compound  symmetry  system  method  remark  surface energy γ [J m⁻²]
CaAg2S2  P-3m1  (11-20) surface, 4.1 Å film  DFT-LDA  doubtful: it includes the strain energy of another functional's geometry  0.75
NbCuSe₂  P6₃mc  (112̄0) face, 8.8 Å thick film  DFT (PBEsol)  -  1.09